First-principles data

1. Pt<sub>16</sub>Ni<sub>2</sub>Nb<sub>9</sub> (C2/m), middle pair: AM05 (remark: doubtful: it includes the strain energy of another functional's geometry) binding energy E<sub>b</sub> of the defect pair (negative for attraction) -0.053 eV
2. SnIn<sub>6</sub>P<sub>4</sub>As<sub>2</sub>Sb (C2), middle pair: HSE06 (remark: doubtful: it includes the strain energy of another functional's geometry) binding energy E<sub>b</sub> of the defect pair (negative for attraction) -0.011 eV
3. Ta2Nb5MoAsP7 (P1), far pair: SevenNet-0 (machine-learned potential) binding energy E<sub>b</sub> of the defect pair (negative for attraction) -0.053 eV
4. Pt<sub>3</sub>BSi<sub>8</sub>P<sub>6</sub> (P1), widely separated impurity pair: BEEF-vdW (remark: doubtful: it includes the strain energy of another functional's geometry) binding energy E<sub>b</sub> of the defect pair (negative for attraction) 0.618 eV
5. Ag<sub>4</sub>Pt<sub>7</sub>IrZr<sub>4</sub> (C2), widely separated impurity pair: r2SCAN+SOC (remark: doubtful: it includes the strain energy of another functional's geometry) binding energy E<sub>b</sub> of the defect pair (negative for attraction) 0.038 eV
6. ordered In<sub>3</sub>Se<sub>3.5</sub>S<sub>0.5</sub> (R-3m), middle pair: LDA (remark: doubtful: it includes the strain energy of another functional's geometry) binding energy E<sub>b</sub> of the defect pair (negative for attraction) -0.029 eV
7. Nb<sub>2</sub>Ta<sub>8</sub>C<sub>7</sub>S (Cc), widely separated impurity pair: HSE06 (remark: doubtful: it includes the strain energy of another functional's geometry) binding energy E<sub>b</sub> of the defect pair (negative for attraction) -0.378 eV
8. trigonal C4MnMo5N4Ru2 (P-3m1), dopants far apart: PET-OMat-S (machine-learned potential) (remark: doubtful: the cells may differ in a second way, such as a distortion that only some of them made, so their differences needn't come from the stated change) binding energy E<sub>b</sub> of the defect pair (negative for attraction) 0.277 eV
9. Ir<sub>4</sub>Mo<sub>11</sub>Cd (Immm), pair in the close arrangement: r2SCAN (remark: doubtful) binding energy E<sub>b</sub> of the defect pair (negative for attraction) -0.595 eV
10. Yb<sub>9</sub>Si<sub>13</sub>Ge<sub>2</sub> (R3), widely separated impurity pair: PET-OMat-S (machine-learned potential) binding energy E<sub>b</sub> of the defect pair (negative for attraction) 0.004 eV
11. ordered Y<sub>3</sub>LiCu<sub>5</sub>Sn<sub>1.5</sub>Ge<sub>4.5</sub> (P2), widely separated impurity pair: HSE06 (remark: doubtful: it includes the strain energy of another functional's geometry) binding energy E<sub>b</sub> of the defect pair (negative for attraction) 0.009 eV
12. AuSi<sub>7</sub>C<sub>8</sub> (Cm), widely separated impurity pair: PET-OMat-S (machine-learned potential) binding energy E<sub>b</sub> of the defect pair (negative for attraction) -1.422 eV
13. Al<sub>4</sub>PbTi<sub>11</sub>O<sub>2</sub> (Pm), pair in the close arrangement: HSE06 (remark: doubtful: it includes the strain energy of another functional's geometry) binding energy E<sub>b</sub> of the defect pair (negative for attraction) -0.204 eV
14. ReFe<sub>9</sub>Ge<sub>8</sub> (Cmmm), pair in the close arrangement: HSE06 (remark: doubtful: it includes the strain energy of another functional's geometry) binding energy E<sub>b</sub> of the defect pair (negative for attraction) -0.875 eV
15. Pd<sub>3</sub>Pt<sub>3</sub>S<sub>11</sub>Cl (P1), widely separated impurity pair: mBEEF (remark: doubtful: it includes the strain energy of another functional's geometry) binding energy E<sub>b</sub> of the defect pair (negative for attraction) 0.120 eV
16. PbMo<sub>7</sub>Nb<sub>4</sub>Ti<sub>4</sub> (Imma), widely separated impurity pair: PBEsol (remark: doubtful) binding energy E<sub>b</sub> of the defect pair (negative for attraction) 0.448 eV
17. Cu<sub>11</sub>LiPt<sub>4</sub> (Ama2), widely separated impurity pair: HISS (remark: doubtful: it includes the strain energy of another functional's geometry) binding energy E<sub>b</sub> of the defect pair (negative for attraction) 0.005 eV
18. YSb<sub>7</sub> (Cm), middle pair: r2SCAN+D3(BJ)-ATM+SOC (remark: doubtful: it includes the strain energy of another functional's geometry) binding energy E<sub>b</sub> of the defect pair (negative for attraction) -0.463 eV
19. NiGa<sub>7</sub>Co<sub>8</sub> (Cmmm), middle pair: r2SCAN+rVV10 (remark: doubtful: it includes the strain energy of another functional's geometry) binding energy E<sub>b</sub> of the defect pair (negative for attraction) 0.190 eV
20. La5ZrZn6Sn6 (P3), far pair: MACE-MPA-0 (machine-learned potential) binding energy E<sub>b</sub> of the defect pair (negative for attraction) -0.576 eV
21. Hf3Nb6Al5Hg (Amm2), middle pair: HSEsol (remark: doubtful: it includes the strain energy of another functional's geometry) binding energy E<sub>b</sub> of the defect pair (negative for attraction) -0.241 eV
22. Zr<sub>15</sub>C<sub>10</sub>N<sub>2</sub>O<sub>3</sub> (Cm), pair in the close arrangement: HSE06 (remark: doubtful: it includes the strain energy of another functional's geometry) binding energy E<sub>b</sub> of the defect pair (negative for attraction) 0.081 eV
23. Y<sub>2</sub>La<sub>16</sub>Mg<sub>9</sub> (Cm), widely separated impurity pair: HISS (remark: doubtful: it includes the strain energy of another functional's geometry) binding energy E<sub>b</sub> of the defect pair (negative for attraction) -0.047 eV
24. Ti4In9Hg (Pm), far pair: HSE06 (remark: doubtful: it includes the strain energy of another functional's geometry) binding energy E<sub>b</sub> of the defect pair (negative for attraction) -0.042 eV
25. Rb5RaK4Cu2Sb4 (Cm), far pair: HSE06 (remark: doubtful: it includes the strain energy of another functional's geometry) binding energy E<sub>b</sub> of the defect pair (negative for attraction) 0.250 eV
26. Ni<sub>16</sub>Cu<sub>2</sub>Al<sub>27</sub> (C2/m), pair in the close arrangement: PET-MAD-S 1.6 (machine-learned potential) binding energy E<sub>b</sub> of the defect pair (negative for attraction) 0.065 eV
27. Ga7AlSiAs7 (P1), close pair: SOGGA (remark: doubtful: it includes the strain energy of another functional's geometry) binding energy E<sub>b</sub> of the defect pair (negative for attraction) 0.002 eV
28. Bi6As2SbS11 (P1), far pair: r2SCAN (remark: doubtful: it includes the strain energy of another functional's geometry) binding energy E<sub>b</sub> of the defect pair (negative for attraction) -1.999 eV
29. Bi<sub>3</sub>Sb<sub>3</sub>O<sub>3</sub>AsS<sub>5</sub> (Cm), widely separated impurity pair: PBEsol+D3(BJ) (remark: doubtful: it includes the strain energy of another functional's geometry) binding energy E<sub>b</sub> of the defect pair (negative for attraction) 1.129 eV
30. W<sub>8</sub>Ge<sub>2</sub>GaSi<sub>13</sub> (I4mm), pair in the close arrangement: optB88-vdW (remark: doubtful: it includes the strain energy of another functional's geometry) binding energy E<sub>b</sub> of the defect pair (negative for attraction) 0.139 eV
31. Ru<sub>5</sub>MnLa<sub>3</sub>Sb<sub>6</sub> (Cmm2), pair in the close arrangement: PET-OMat-S (machine-learned potential) (remark: doubtful: the cell, or its vacuum, may be too small for this result) binding energy E<sub>b</sub> of the defect pair (negative for attraction) -0.094 eV
32. Ba5CaSi12 (Cm), close pair: PET-OMat-S (machine-learned potential) (remark: doubtful: the result may have an error that comes from the set-up or the analysis) binding energy E<sub>b</sub> of the defect pair (negative for attraction) -0.081 eV